Computed values

We ran HSE06 on a C dangling bond back-bonded to three Si atoms near the SiO2/4H-SiC(11-20) interface (depth 0.9 Å in 4H-SiC, interface 2) (remark: one site in one model; this method failed its lab check) and found that its disproportionation energy U_eff for 2 D^q → D^(q+1) + D^(q−1), q = 0 is 2.05 eV.
When O at an interstitial site in low-density amorphous InGaZnO4, ρ = 5.53 g cm⁻³ (at a site where it rests at charge 0 as a peroxide ion, with O bonded to Zn at 1.89 Å, In at 2.10 Å, and O bonded to Ga at 1.88 Å, Zn at 2.13 Å) is calculated with HSE06 (remark: a learned potential made the glass; not checked against measurements, and a related check on crystals missed; a single hole may be bound too weakly; one site in one model; includes a lasting rearrangement of the glass), the effective electron correlation energy (U) is -0.73 eV.